Computed values

At the r²SCAN level, Ti4C2As (space group Cmcm) shows a formation energy of -1.00 eV atom⁻¹.
At the r2SCAN+rVV10 shifted to the HSE06 gap level, Rb3La2PuS6 (space group C2/m) shows a refractive index (589 nm, nearly ⊥ ab plane) of 2.01, a refractive index at 589 nm for light polarized at 3° to a of 2.15 and a RI at 589 nm (along b) of 2.16.
According to r2SCAN+U, Cu3ZnV4O14 (space group P1) has an E_hull of 1 meV/atom and a volumetric mass density of 3.87 g cm⁻³.
At the r²SCAN level, CaTiS3 (space group P1) shows a Pugh's ductility index (B/G) of 1.97, a longitudinal acoustic velocity of 4.81 km s⁻¹, a transverse acoustic velocity of 2.65 km s⁻¹, an average elastic wave velocity vm of 2.95 km s⁻¹, a Debye characteristic temperature of 307 K and an amorphous limit of the lattice thermal conductivity of 0.69 W/mK.
At the r2SCAN shifted to the HSE06 gap level, KCdAsO4 (space group R-3) shows a refractive index in the long-wavelength limit of 1.67, a high-frequency dielectric constant of 2.78, a real part of the complex refractive index at 589 nm of 1.69, a long-wavelength Δn of 0.002, a birefringence Δn at 589 nm of 0.002 and a V-number of 40.
According to r2SCAN+rVV10, CsCuAmS3 (space group Cmcm) has a magnitude of the Cu quadrupole coupling constant of 3.01 MHz and a Cu NQR frequency ν_NQR (highest line) of 1.60 MHz.
According to r²SCAN, Ba4VN4 (space group P-1) has a formation energy of -1.04 eV atom⁻¹.
At the r²SCAN level, Ti5GaSb2 (space group I4/mcm) shows a reflectance at 450 nm of 42 %, a reflectance at 550 nm of 44 %, a reflectance at 633 nm of 47 % and a reflectance at 650 nm of 48 %.
According to r²SCAN, MgNiRhGe (space group F-43m) has a Fermi-level density of states of 0.74 per eV per atom.
According to HSE06, KCuPu2Te4 (space group Cmcm) has a computed direct gap Eg^dir of 1.43 eV.
At the r²SCAN level, Sr4Sn4O11 (space group P1) shows an elastic tensor component C11 of 173 GPa, an elastic tensor component C12 of 56.2 GPa, an elastic tensor component C13 of 65.1 GPa, an elastic tensor component C22 of 189 GPa, an elastic tensor component C23 of 69.3 GPa and an elastic tensor component C33 of 197 GPa.
According to r²SCAN, BaPa2N4 (space group Fd-3m) has an E_hull of 0.0 meV/atom, an energy of cohesion of 6.59 eV atom⁻¹, a volumetric mass density of 8.26 g cm⁻³ and a formation energy with SOC of -1.769 eV atom⁻¹.
At the r²SCAN level, Y6Ni2In (space group Immm) shows a Fermi-level density of states of 0.83 per eV per atom.
According to r2SCAN+U, Li2CoGeO4 (space group Pc) has an average Bader volume of Li of 3.0 Å3, an average Bader volume of Co of 11.2 Å3, an average Bader volume of Ge of 7.8 Å3 and an average Bader volume of O of 15.5 Å3.
According to r²SCAN, Y3Pd12Bi (space group P4/mmm) has a reflectance at 450 nm of 54 %, a reflectance at 550 nm of 52 %, a reflectance at 633 nm of 48 % and a reflectance at 650 nm of 48 %.
According to r²SCAN, FeCo10B3 (space group Fm-3m) has a number of electrons in occupied 3d states per Fe atom of 6.6, a centre of gravity of the occupied Fe 3d states with respect to the Fermi energy of -3.27 eV, a number of electrons in occupied 3d states per Co atom of 7.8, a centre of gravity of the occupied Co 3d states with respect to the Fermi energy of -2.76 eV, a number of electrons in occupied 2p states per B atom of 2.9 and a centre of gravity of the occupied B 2p states with respect to the Fermi energy of -4.76 eV.
At the r²SCAN level, Y5Pt2Ag (space group I4/mcm) shows a number of electrons in occupied 4d states per Y atom of 2.0, a centre of gravity of the occupied Y 4d states with respect to the Fermi energy of -2.00 eV, a number of electrons in occupied 5d states per Pt atom of 8.9, a centre of gravity of the occupied Pt 5d states with respect to the Fermi energy of -3.82 eV, a number of electrons in occupied 4d states per Ag atom of 9.7 and a centre of gravity of the occupied Ag 4d states with respect to the Fermi energy of -5.07 eV.
At the r2SCAN+U level, Cr2TiO5 (space group C2/c) shows a splitting between the top valence band and the next same-spin band of 0.00 eV.
According to r²SCAN, olivine Fe2SiS4 has a Curie-Weiss temperature θCW of -358 K.
According to r²SCAN, Y5PdIn4 (space group P4/mmm) has a G of 28.6 GPa, a Young modulus of 75.1 GPa, a Poisson's ratio σ of 0.31, a volumetric mass density of 6.59 g cm⁻³, a bulk modulus under hydrostatic loading of 66.7 GPa and a universal elastic anisotropy (AU) of 1.4.
At the r2SCAN+U level, Ba2Mn2PO3F7 (space group P2_1/c) shows an average partial charge on barium by Bader partitioning of 1.74 e, an average partial charge on manganese by Bader partitioning of 1.62 e, an average partial charge on phosphorus by Bader partitioning of 3.88 e, an average partial charge on oxygen by Bader partitioning of -1.57 e and an average partial charge on fluorine by Bader partitioning of -0.84 e.
At the r²SCAN level, Nd5Ga3 (space group I4/mcm) shows a shortest Ga–Ga distance of 2.59 Å and a shortest Nd–Ga bond length of 3.16 Å.
According to r²SCAN, Sr2RuAuN (space group P4/mmm) has a Fermi-level density of states of 0.32 per eV per atom.
According to r2SCAN+U, Li5Ti2V5O12 (space group P1) has a μ_0M_s of 0.11 T.
At the r²SCAN level, LiHfCoSn (space group F-43m) shows a formation energy of -0.40 eV atom⁻¹.
At the r²SCAN level, NaYO2 (space group C2/c) shows a Pugh's ductility index (B/G) of 1.57, a longitudinal acoustic velocity of 6.53 km s⁻¹, a transverse acoustic velocity of 3.83 km s⁻¹, an average elastic wave velocity vm of 4.25 km s⁻¹, a Debye characteristic temperature of 530 K and an amorphous limit of the lattice thermal conductivity of 1.4 W/mK.
According to r²SCAN, LaZrIr2Zn (space group I-4m2) has a lanthanum electric field gradient (Vzz) of 10.3 ×10²¹ V/m², a (Vxx − Vyy)/Vzz at the La site of 0.00, a magnitude of the La quadrupole coupling constant of 51.5 MHz, a La NQR frequency ν_NQR (highest line) of 11.0 MHz, a zirconium electric field gradient (Vzz) of 3.01 ×10²¹ V/m² and a (Vxx − Vyy)/Vzz at the Zr site of 0.00.
According to r²SCAN, YHgPb2 (space group P4/mmm) has a reflectance at 450 nm of 64 %, a reflectance at 550 nm of 69 %, a reflectance at 633 nm of 70 % and a reflectance at 650 nm of 70 %.
At the r²SCAN level, NbFe2Ru (space group F-43m) shows an elastic tensor component C11 of 301 GPa, an elastic tensor component C12 of 165 GPa and an elastic tensor component C44 of 95.9 GPa.
According to r2SCAN+rVV10, C14H9CuN6S (space group P-1) has an elastic tensor component C44 of 15.3 GPa, an elastic tensor component C55 of 7.8 GPa, an elastic tensor component C66 of 7.9 GPa, an elastic tensor component C14 of -4.0 GPa, an elastic tensor component C15 of -7.0 GPa and an elastic tensor component C16 of 3.3 GPa.
According to r²SCAN, LaGa2 (space group I41/amd) has an imaginary dielectric function ε2 (interband only) at 0.5 eV of 23, an imaginary dielectric function ε2 (interband only) at 0.75 eV of 15, an imaginary dielectric function ε2 (interband only) at 1 eV of 14, an imaginary dielectric function ε2 (interband only) at 1.25 eV of 13, an imaginary dielectric function ε2 (interband only) at 1.5 eV of 15 and an imaginary dielectric function ε2 (interband only) at 2 eV of 18.
According to r2SCAN+U, Sr2NpO4 (space group Pbam) has an average Bader volume of Sr of 17.0 Å3, an average Bader volume of Np of 17.0 Å3 and an average Bader volume of O of 15.9 Å3.